DFT results

compound  space group  system  theory  remark  result
pristine TiN(100)  -  RuO4 adsorbed on a full inhibitor layer of trimethoxy(propyl)silane (bound by Si(nPr)(OMe)3 → SiC5H13O2* + CH3O*; 1.7 per nm²), 1.78 nm² cell  transition-state theory on optB88-vdW//r2SCAN+rVV10  not checked against measurements; with estimated vibrations  Arrhenius activation energy of molecular desorption (250 °C) 3.36 eV; log10 of the rate constant of molecular desorption in s⁻¹ (150 °C) -22.3; log10 of the rate constant of molecular desorption in s⁻¹ (250 °C) -14.6; log10 of the rate constant of molecular desorption in s⁻¹ (350 °C) -9.4
F⁻ + Ti(OH)$_{3}$⁺ ion-pair channel of gas-phase TiF(OH)$_{3}$ under electron impact  -  -  CCSD(T)//ωB97X-D3(BJ)  not checked against measurements  thermochemical threshold energy at 0 K 9.87 eV
amorphous HfO$_{2}$ surface with an OH density of 6.7 nm⁻²  -  reaction Hf(NEtMe)4 → HfC12H32N4(H)* (in which the surface's O-H bond parts, with what it took from the surface in brackets; Hf(NEtMe)4 = tetrakis(ethylmethylamido)hafnium) at a full inhibitor layer of trimethoxy(propyl)silane (bound by Si(nPr)(OMe)3 + H* → SiC5H13O2* + CH4O; 2.5 per nm²), less one molecule per cell,, 1.19 nm² cell, gas at 10 Pa  transition-state theory on optB88-vdW//r2SCAN+rVV10  not checked against measurements; crowded by its periodic images; one patch of a glass that a learned potential made; with estimated vibrations  log10 of the rate constant of the reaction from the adsorbed state in s⁻¹ (250 °C) 7.1
beta-Si$_{3}$N$_{4}$  -  substitutional Pt on the Si site (Pt$_{Si}$), net spin 1 μB at charge +1 and 0 μB at charge 0  HSE06  such energies were too low in their lab check  vertical emission energy if radiative (electron capture at charge +1) 4.31 eV; vertical photoionization energy (electron release from charge 0) 5.52 eV; vertical emission energy if radiative (hole capture at charge 0) 0.25 eV; vertical photoionization energy (hole release from charge +1) 1.46 eV
the aqueous cleavage of the Si-Si bond of SiH2-SiH2 in the ring SiH2(SiH2)3 (a cluster model of amorphous silicon) by OH⁻  -  3 further explicit waters, etchant at 1 mol/L, direct path with no adduct  LC-ωPBE-D3(BJ)/SMD//B3LYP-D4  this method missed its lab check; the change with temperature is unreliable  log10 of the Eyring rate per bond in s⁻¹ (80 °C, 1 mol/L of etchant) 2.7
Ge(110) surface with each topmost Ge atom bonded to one H atom  -  etch step (*Ge)(*GeH)2GeH + HF(g) → (*GeH)2GeHF + *GeH (HF breaking the Ge-Ge back bond), 1.36 nm² cell  HSE06-D3(BJ)//r2SCAN+rVV10  r2SCAN+rVV10 missed its lab check on barriers  activation barrier (from the adsorbed state) 1.86 eV; transition-state energy (relative to the separated reactants) 1.73 eV; reverse barrier 1.34 eV
gaseous BH2(NCO)  -  name: (isocyanato)borane  ωB97M-V//ωB97X-D3(BJ)  -  B 2p share of the extra electron's orbital in the relaxed anion 84 %; C 2p share of the extra electron's orbital in the relaxed anion 8 %; O 2p share of the extra electron's orbital in the relaxed anion 6 %; root-mean-square radius of the extra electron's orbital in the relaxed anion 2.3 Å
bare RuAl(110)  -  surface Al atom (bonded to 6 Ru and 3 Al, and to S of the adsorbate; level with the adsorbate-free surface's top heavy atom) beside adsorbed atomic S, coverage 1.00 per nm²  RPBE ΔSCF on r2SCAN+rVV10 geometries  its lab check passed, but had no case like this; its calibration, in a metal, may not carry over  core-level Al 2p3/2 binding energy (from the Fermi level, calibrated to one measured line) 72.25 eV
bare a-InGaZnO$_{4}$  -  etch step *In + *OH + HCl(g) → *In-Cl + H2O(g) (HCl turning OH into H2O, with its Cl going to In; once the site has reacted with 1 HCl), 1.16 nm² cell  rev-vdW-DF2//r2SCAN+rVV10  not checked against measurements; one patch of a glass that a learned potential made; the reference surface relaxed to a lower form  activation barrier (from the adsorbed state) 0.37 eV; transition-state energy (relative to the separated reactants) -0.23 eV
second intermediate in the aqueous cleavage of the Si-O bond of Si(OH)3-OCH3 (a cluster model of deposited SiO2) by HF  -  3 further explicit waters, etchant at 1 mol/L, associative path; at this point: adduct  B3LYP-D4/C-PCM  -  Si-O distance (bond to the leaving group) 1.879 Å; Si-F distance (new bond) 1.706 Å; angle between the new bond and the bond to the leaving group 179 degrees
atomic H adlayer on the Si/Ti-terminated C54-TiSi$_{2}$(131) surface (a < b < c)  -  1.11 nm² cell  harmonic free energies on RPBE//rev-vdW-DF2  not checked against measurements; rough, and ignores reactions  equilibrium coverage (200 °C, under 10 Pa of H2) 0.0 per nm²; equilibrium coverage (300 °C, under 10 Pa of H2) 0.0 per nm²; equilibrium coverage (400 °C, under 10 Pa of H2) 0.0 per nm²
LuCoGa$_{5}$ intermetallic  P4/mmm, No. 123  r2SCAN structure  r2SCAN with spin–orbit coupling  -  ballistic conductance per area (across the (001) plane) 0.333 ×10¹⁵ S/m²; ballistic conductance per area (across the (100) plane) 0.476 ×10¹⁵ S/m²; ballistic conductance per area (across the (110) plane) 0.515 ×10¹⁵ S/m²; ballistic conductance per area (across the (101) plane) 0.458 ×10¹⁵ S/m²; ballistic conductance per area (across the (111) plane) 0.490 ×10¹⁵ S/m²
gas-phase ion-pair formation e⁻ + SiMe3(CH2Ph) → SiMe2(CH2Ph)⁺ (rearranged) + CH3⁻ + e⁻  -  -  PBE0-D3(BJ)//ωB97X-D3(BJ)  not checked against measurements  thermochemical threshold energy at 0 K 9.66 eV
a shorted capacitor of wurtzite Al0.67Sc0.33N (0001) between Al(111) electrodes  -  12 cation planes thick, ordered alloy with zigzag chains of the rarer cation, fcc Al strained to fit the film, abrupt single-domain model, at the interface that the polarization points away from  r2SCAN+rVV10  not checked against measurements; an electrode reconstructed  distance from the film's outermost cations to the electrode's first plane 2.59 Å; buckling of the electrode's first plane 0.89 Å; Bader charge of the nearer half of the electrode 5.66 e/nm²; mean Bader charge of the film's outermost N -2.29 e; greatest height of the film's N beyond its outermost cations 0.57 Å
Si(111), with one H on each top Si atom  -  etch step (*Si)2SiCl2 + Cl(g) → (*Si)SiCl3 + *Si• (Cl• breaking the Si-Si back bond; once the site has reacted with 1 HCl), 1.15 nm² cell  r2SCAN+rVV10  the path was followed in a higher electronic state; without the halogen atom's spin-orbit coupling  zero-point correction to the reaction energy (from the separated reactants to the product) 0.02 eV
bimolecular gas-phase exchange AlF$_{3}$ + AlH(CH$_{3}$)$_{2}$ → AlHF$_{2}$ + Al(CH$_{3}$)$_{2}$F  -  -  ωB97X-D3(BJ)  -  Al-F distance (reacting bond in the first reactant) 1.64 Å; Al-F Mayer bond order (reacting bond in the first reactant) 1.15; Hirshfeld charge on the Al in the first reactant 0.86 e; Al-H distance (reacting bond in the second reactant) 1.59 Å; Al-H Mayer bond order (reacting bond in the second reactant) 0.94; Hirshfeld charge on the Al in the second reactant 0.55 e
yttrium aluminum nitride YAl$_{3}$N$_{4}$  Cm, No. 8  substitutional Zr on the Al site (Zr$_{Al}$), an ordered alloy, on the 2a site with 4 N neighbours at a mean 1.95 Å, with the pure elements as reservoirs  HSE06  a hybrid suits this metal reservoir poorly; not checked against measurements  formation energy with Fermi level in mid gap -1.03 eV; most stable charge with Fermi level in mid gap 1 e; formation energy with Fermi level at valence band top (charge +1) -2.90 eV; formation energy with Fermi level at valence band top (charge 0) 0.65 eV
OH-terminated disordered RuO$_{2}$ layer on Ru(0001) at 3.8 OH/nm², modelling native ruthenium oxide  -  reaction O-H* + Hf(NMe2)4 → O-Hf(NMe2)3* + HNMe2 (Hf(NMe2)4 = tetrakis(dimethylamido)hafnium) at a full inhibitor layer of (dimethylamino)trimethylsilane (bound by SiMe3(NMe2) + H* → SiC3H9* + C2H7N; 2.5 per nm²), 1.57 nm² cell  optB88-vdW//r2SCAN+rVV10  not checked against measurements; a surface atom is drawn up, over an unknown barrier; its electronic state is in doubt; one patch of a glass that a learned potential made  reaction energy (from the separated reactants to the adsorbed products) -1.07 eV
splitting of the PF adsorbate into fluorine and phosphorus adatoms on the silicon-terminated (011) face of PtSi (unit-cell edges b < a < c)  -  -  rev-vdW-DF2  -  F-P distance in the transition state (breaking bond) 1.82 Å; magnitude of the transition state's imaginary frequency (rigid slab) 143 cm-1; net Bader charge on the adsorbate in the transition state -0.56 e; zero-point correction to the forward barrier -0.02 eV
solid Ru  P63/mmc  etch reaction Ru(s) + 2 HCl(g) + PMe3(g) → RuCl2(PMe3)(g) + H2(g)  r2SCAN+rVV10  another spin state is close in energy  overall reaction energy per atom removed 0.82 eV
amorphous SiO$_{2}$ surface with an OH density of 4.1 nm⁻²  -  reaction O-H* + MoCl5 → O-MoCl4* + HCl at a full inhibitor layer of bis(dimethylamino)dimethylsilane (bound by SiMe2(NMe2)2 + H* → SiC4H12N* + C2H7N; 2.1 per nm²), 1.45 nm² cell, gas at 10 Pa  transition-state theory on rev-vdW-DF2//r2SCAN+rVV10  not checked against measurements; one patch of a glass that a learned potential made; the slab has a lower form; with estimated vibrations  log10 of the net rate per site in s⁻¹, ignoring competing reactions (250 °C) -5.0; log10 of the net rate per site in s⁻¹, ignoring competing reactions (400 °C) -4.2; log10 of the net rate per site in s⁻¹, ignoring competing reactions (550 °C) -3.6
(001) slab of HfO$_{2}$ in the polar orthorhombic Pca2_1 phase between the NiO$_{2}$ faces of shorted LaNiO$_{3}$(001) electrodes  -  8 cation planes thick, cubic perovskite LaNiO3 strained to fit the film, abrupt single-domain model, polarization counted from cubic fluorite, at the interface that the polarization points toward  r2SCAN+rVV10  not checked against measurements; the electrode is strained by up to 6.6%; an electrode reconstructed  distance from the film's outermost cations to the electrode's first plane 1.83 Å; buckling of the electrode's first plane 0.71 Å; Bader charge of the nearer half of the electrode -3.93 e/nm²; mean Bader charge of the film's outermost O -1.14 e; greatest height of the film's O beyond its outermost cations 0.14 Å
the gas-phase reaction [ZnMe(SMe)]2 → 2 ZnMe(SMe)  -  -  a collision-limit estimate on CCSD(T)//PBE0-D3(BJ)  not checked against measurements  log10 of an upper bound on the high-pressure rate constant in s⁻¹ (200 °C) 7.3; log10 of an upper bound on the high-pressure rate constant in s⁻¹ (300 °C) 9.4; log10 of an upper bound on the high-pressure rate constant in s⁻¹ (400 °C) 10.8
MgO  Fm-3m  Pt on Mg's site, neutral, 2 unpaired electrons  r2SCAN + T-matrix  not checked against measurements; leaves out scattering by the defect's spin or reorientation  resonant phonon-scattering frequency 3.2 THz